Q: What does r²SCAN give for tetragonal Ca6ZnIn (I4/mmm)?
A: The L* is 86, the CIE 1976 a* coordinate is 0.00, the CIELAB b* (+ yellow, − blue) is 22 and the C*_ab is 22.

Task: estimate the r²SCAN result for tetragonal SrCo2Ga2B (P4/mmm).
Answer: L* 69, CIE 1976 a* coordinate -2, CIELAB b* (+ yellow, − blue) -1 and C*_ab 2

Task: estimate the r²SCAN result for BaY2AgAu2In3 (Amm2).
Answer: L* 79, CIE 1976 a* coordinate 3, CIELAB b* (+ yellow, − blue) -1 and C*_ab 4

Q: What does r²SCAN give for orthorhombic YRhIn (Pnma)?
A: The L* is 78, the CIE 1976 a* coordinate is -1, the CIELAB b* (+ yellow, − blue) is -4 and the C*_ab is 5.

Task: estimate the r²SCAN+rVV10 result for monoclinic SiBiP (Cc).
Answer: L* 66, CIE 1976 a* coordinate 0.00, CIELAB b* (+ yellow, − blue) -8 and C*_ab 8

Q: What does r²SCAN give for Ce2SnH2 (I4/mmm)?
A: The L* is 74, the CIE 1976 a* coordinate is -2, the CIELAB b* (+ yellow, − blue) is -2 and the C*_ab is 3.

Task: estimate the r²SCAN result for tetragonal Mg2Pd3Ag (P4/mmm).
Answer: L* 82, CIE 1976 a* coordinate 3, CIELAB b* (+ yellow, − blue) 5 and C*_ab 5

Q: What does r²SCAN give for tetragonal La8Si5Sb (I-4)?
A: The L* is 72, the CIE 1976 a* coordinate is 0.00, the CIELAB b* (+ yellow, − blue) is -1 and the C*_ab is 1.